Simulation summary

compound, case, functional, remark, result
an O vacancy with added N near the interface of amorphous Al2O3 on amorphous InGaZn4O7, 1.9 Å into the amorphous Al2O3 from interface 1, HISS, one site in one model; the same calculation in HSE06 missed its lab check, "E(0/-1) − E_V, with E_V of amorphous InGaZn₄O₇ 2.32 eV"
an O vacancy near the interface of amorphous HfO2 on amorphous InGaZn4O7, 2.7 Å into the amorphous InGaZn4O7 from interface 1, HISS, one site in one model; a metastable level in HSE06; the glass itself may hold the carrier; the same calculation in HSE06 missed its lab check, "E(+1/0) − E_V, with E_V of amorphous InGaZn₄O₇ 2.77 eV"